Computed values

SiH3(NiPr2) adsorbed on GaN(0001), with NH2 on three in four of the top Ga atoms and NH3 on the rest, coverage 0.95 per nm², intact / r2SCAN+rVV10 (remark: the slab has an unscreened polarization field) / shortest nonbonded H···H distance between adsorbate and surface 2.29 Å